Computed values

With r²SCAN+rVV10, we obtain for the (0001) surface of yttrium nitride (Y<sub>2</sub>N) (P-3m1, trigonal) a surface energy of 1.14 J/m2.
Calculations on Ge<sub>4</sub>SiSe<sub>6</sub> (Cc, monoclinic) with r²SCAN+rVV10 yield a density of 4.52 g/cm³, an energy above competing phases of 129 meV/atom and a cohesive energy of 3.57 eV/atom.
With r2SCAN meta-GGA, we obtain for the (20-1) surface of sodium zirconium fluoride (Na<sub>5</sub>Zr<sub>2</sub>F<sub>13</sub>) (C2/m, monoclinic) an ionization potential of 7.83 eV.
With r2SCAN meta-GGA, we obtain for intermetallic YPt<sub>2</sub>Zn<sub>4</sub> (I4/mmm, tetragonal) a density of 10.99 g/cm³, an energy above competing phases of 122 meV/atom, a cohesive energy of 3.65 eV/atom and a states at Fermi level of 0.28 per eV per atom.
Calculations on KAg<sub>2</sub>SbS<sub>4</sub> (I-42m, tetragonal) with r2SCAN meta-GGA yield a magnetic moment of 0.00 μB/atom.
Calculations on the (001) surface of scandium tantalum nitride (Sc<sub>4</sub>TaN<sub>5</sub>) (I4/m, tetragonal) with r2SCAN meta-GGA yield a work function of 2.12 eV.
Calculations on potassium zirconium selenide (K<sub>2</sub>ZrSe<sub>3</sub>) (Cmc2<sub>1</sub>, orthorhombic) with r2SCAN meta-GGA yield a bulk modulus of 23 GPa.
Calculations on scandium aluminum boride (ScAlB<sub>3</sub>) (R-3m, rhombohedral) with r²SCAN, Reuss's bound at 300 K yield a Reuss bulk modulus at 300 K by r2SCAN of 165.1 GPa.
Calculations on Ba3Nb2O7 (I4/mmm) with Boltzmann equation in r²SCAN yield a share of the lattice thermal conductivity that is tunnelling between modes at 300 K by the Boltzmann equation in r2SCAN of 3.95 % and a mean width of the phonons, as a share of their frequency, in r2SCAN at 300 K of 1.7 %.
Calculations on lanthanum carbide (LaC) (I4/mmm, tetragonal) with r2SCAN meta-GGA yield a largest atomic moment of 0.66 μB, a magnetisation of 0.27 T, a size of the spin polarisation at Fermi level of 63 % and a lead of parallel spins over the best other order of 5 meV per magnetic atom.
Calculations on intermetallic La<sub>4</sub>Pt<sub>2</sub>Bi (Cmcm, orthorhombic) with r²SCAN+rVV10 yield a ratio of the second-greatest to the greatest of the three principal plasma energies of 0.96, a share of sunlight that a flat surface absorbs of 49 %, a transmittance of daylight through a film 200 nm thick of 0.00 %, a plasmonic quality −ε1/ε2 at 555 nm of 0.00, a reflectance at 555 nm of 39 % and a contrast of the reflectance between polarisations at 555 nm of 4 points.
With HSE06 hybrid DFT, we obtain for CsCdAsO<sub>4</sub> (P2<sub>1</sub>/m, monoclinic) a calculated band gap of 4.38 eV.
With HSE06 hybrid DFT, we obtain for BaAu2GeSe4 (C2221) a calculated least direct gap of 1.30 eV.
With HSE06, on the structure from r²SCAN, we obtain for gallium arsenide (GaAs) an electronic permittivity in HSE06 of 10.86. Measurements on it find an electronic permittivity of 10.9 (300 K).
Calculations on mercury zinc sulfide (Hg<sub>2</sub>ZnS<sub>3</sub>) (Cmc2<sub>1</sub>, orthorhombic) with r²SCAN+rVV10 yield a shear modulus of 19 GPa and a Young's modulus of 52 GPa.
Calculations on Cu2MgSnTe4 (I-42m) with Boltzmann equation in r²SCAN yield a share of the lattice thermal conductivity that is tunnelling between modes at 300 K by the Boltzmann equation in r2SCAN of 1.20 %, a ratio of the best direction's lattice thermal conductivity to the worst's at 300 K by the Boltzmann equation in r2SCAN of 1.21, a lattice thermal conductivity in its worst direction at 300 K by the Boltzmann equation in r2SCAN of 5.32 W/(m K), a mean width of the phonons, as a share of their frequency, at 300 K by the Boltzmann equation in r2SCAN of 1.58 % and a mean lattice thermal conductivity in r2SCAN at 300 K of 6.1 W/(m K).